Crystal & Case & Functional & Remark & ¹⁷O quadrupole coupling constant (C_Q) [MHz] \\
\hline
amorphous InGaZnO4 (cooled at 270 K/ps) & O atom (bonded to 3 In and 1 Ga; 3.85 Å from the defect) at an O vacancy holding two H (charge +2; as one H on metal and a hydroxyl; the missing O was bonded to 1 In, 1 Ga and 2 Zn; nearest metals Ga at 1.8 Å, In at 2.1 Å, Zn at 2.4 Å, Zn at 2.5 Å and In at 3.5 Å) & LAK on r2SCAN geometries & such values missed their lab check; a learned potential made the glass & -2.37 \\